DFT results

compound & space group & case & functional & remark & result \\
\hline
Mg2PtPd & Cmmm & neutral Pd-on-Pt antisite, 32-atom cell & r2SCAN & - & average outward breathing displacement of the defect's nearest neighbours 0.004 angstrom; maximum host-atom displacement 0.011 angstrom \\
BaPtZn3 & I4mm & (100) surface, 6.6 Å film & PBEsol & - & density of states within about 0.2 eV of the Fermi energy 0.418 states/eV per atom \\
Hf2IrAl3 & R-3m & neutral Hf-on-Al antisite, 24-atom cell & HSE06 & - & density of states within about 0.4 eV of the Fermi energy 0.505 states/eV per atom \\
TiGeN$_{2}$O & Cc, #9 & (010) surface plane, 12.0 Å film & HISS & - & CBM depth below vacuum 2.74 eV \\
Zn$_{3}$Ta$_{2}$O$_{8}$ & C2/c, #15 & Lu replacing Ta (LuTa), 1 in 4 & LDA & - & M$_{tot}$ per cell 1.997 μB; highest spin magnetic moment among all atomic sites 0.321 μB \\
NbWMo$_{2}$Te$_{8}$ & P-6m2, #187 & Sb replacing Te (SbTe) (site 4 of 4), 1 in 32 & BEEF-vdW & doubtful: the cells may differ in a second way, such as a distortion that only some of them made, so their differences needn't come from the stated change & density of states within about 0.4 eV of the Fermi energy 0.455 states/eV per atom \\
ZrNb$_{3}$N$_{4}$ & P-6m2, #187 & neutral antisite Zr on the Nb sublattice (ZrNb) (site 1 of 2), 32-atom cell & r2SCAN & - & density of states within about 0.4 eV of the Fermi energy 0.260 states/eV per atom \\
MgAc$_{2}$O$_{4}$ & I4/mmm, #139 & - & AM05 & - & calculated widest DOS gap near the Fermi level E$_{F}$ 2.482 eV; calculated energy gap between occupied and unoccupied states 2.482 eV \\
MgHfBi & P4/nmm, #129 & - & LDA & - & density of states within about 0.2 eV of the Fermi energy 0.321 states/eV per atom \\
Cu$_{2}$GeTe$_{3}$ & Cm, #8 & Co replacing Cu (CoCu), 1 in 10 & r2SCAN & - & density of states within about 0.4 eV of the Fermi energy 0.205 states/eV per atom; spin polarization P close to the Fermi level -3.42 %; M$_{tot}$ per cell 2.029 μB; highest spin magnetic moment among all atomic sites 1.929 μB \\
BaMgBiH & P4/nmm, #129 & (100) surface plane, 9.4 Å film & PBEsol & - & CBM depth below vacuum 2.38 eV \\
Sn$_{3}$CuO$_{4}$ & - & P replacing O (PO) (next to 4 Sn) in a sheet, 1 in 16 & r2SCAN & doubtful & workfunction 4.97 eV \\
RhNi$_{4}$Cu$_{4}$ & I4/mmm, #139 & - & WC & doubtful: it includes the strain energy of another functional's geometry & ΔE$_{f}$ 0.07 eV atom⁻¹ \\
Co$_{4}$Cu & I4/mmm, #139 & - & HSEsol & doubtful: the cells may be in different spin or electronic states, so their differences needn't come from the stated change & density of states within about 0.4 eV of the Fermi energy 0.457 states/eV per atom; spin polarization P close to the Fermi level -55.85 %; highest spin magnetic moment among all atomic sites 1.992 μB \\
ScGa$_{3}$Al$_{3}$N$_{7}$ & Cm, #8 & neutral N monovacancy (VN) (site 5 of 7), 42-atom cell & r2SCAN & - & average outward breathing displacement of the defect's nearest neighbours -0.092 angstrom; maximum host-atom displacement 0.158 angstrom \\
GdCuO$_{2}$ & R-3m, #166 & (11-20) surface plane, 7.2 Å film & r2SCAN & - & net spin moment 1.75 μ_B/atom \\
Sr$_{2}$La$_{2}$O$_{5}$ & Cmce, #64 & - & r²SCAN+D3(BJ)-ATM & doubtful & harmonic mean of the directional hole effective masses 1.556 m₀ \\
TaMoRuRh5 & Amm2 & - & MACE-MPA-0 (machine-learned potential) & - & Hill-averaged shear modulus G$_{H}$ 138.9 GPa; aggregate Young's modulus Y (VRH) 361.1 GPa; highest zone-center phonon frequency of the computed cell 234.6 cm^-1; Poisson's ratio (Voigt–Reuss–Hill average) 0.300; longitudinal sound speed in the polycrystalline material 6.175 km s⁻¹; polycrystalline transverse sound velocity 3.300 km s⁻¹ \\
PdAu$_{3}$Cu$_{2}$In$_{3}$ & P-62m, #189 & neutral Cu monovacancy (VCu), 27-atom cell, from the pure elements & HSE06 & doubtful: it includes the strain energy of another functional's geometry & E$_{form}$ 0.04 eV \\
Nb$_{2}$RhAu$_{2}$ & Immm, #71 & (010) surface plane, 8.0 Å film & HISS+SOC & doubtful: it includes the strain energy of another functional's geometry & surface energy γ 2.30 J m⁻² \\
Nb$_{4}$InC$_{2}$Bi & P-6m2, #187 & - & BEEF-vdW & doubtful: it includes the strain energy of another functional's geometry & ΔE$_{f}$ -0.31 eV atom⁻¹ \\
MnCoPd$_{2}$Ni$_{8}$ & I4mm, #107 & - & MACE-MPA-0 (machine-learned potential) & - & B$_{0}$ 190 GPa \\
SrGa$_{2}$S$_{4}$ & I422, #97 & - & PBEsol & - & median photon energy hν for optical transitions 6.014 eV \\
AgBiSF$_{2}$ & Cmcm, #63 & - & HSE03 & - & calculated E$_{gap}$ 3.05 eV \\
SrMnSb$_{2}$ & P4/nmm, #129 & (101) surface plane, 4.1 Å film & HSE06 & not the ground state & net spin moment 1.22 μ_B/atom \\
BaMgAg & P4/nmm, #129 & (100) surface plane, 11.7 Å film & r²SCAN+SOC & - & workfunction 2.76 eV \\
InAl$_{2}$NAs$_{2}$ & Cm, #8 & Si replacing N (SiN), 1 in 6 & r2SCAN & - & unit-cell edge length a 12.81 angstrom; cell length b 3.776 angstrom; lattice constant c 5.439 angstrom; average bond length at the dopant site (4 nearest neighbors) 2.450 angstrom; relative change in volume per atom 3.799 % \\
LaYAgCu & F-43m, #216 & (110) surface plane, 10.2 Å film & r²SCAN+SOC & - & workfunction 2.99 eV \\
Zr$_{2}$NbAg & - & (110) film, about 7 Å thick, with Au for the outermost Ag & LDA & - & density of states within about 0.2 eV of the Fermi energy 1.405 states/eV per atom \\
HfZrBiSb & P-3m1, #164 & (11-20) surface plane, 8.2 Å film & LDA & - & workfunction 4.42 eV \\
TaOsSb & F-43m, #216 & (110) surface plane, 10.9 Å film & PBEsol & - & surface energy γ 2.19 J m⁻² \\
Mg2VO4 & Fd-3m & - & r²SCAN+SOC & - & density of states within about 0.4 eV of the Fermi energy 0.365 states/eV per atom; highest spin magnetic moment among all atomic sites 1.012 μB; maximum absolute m$_{orb}$ over all atomic sites 0.018 μB \\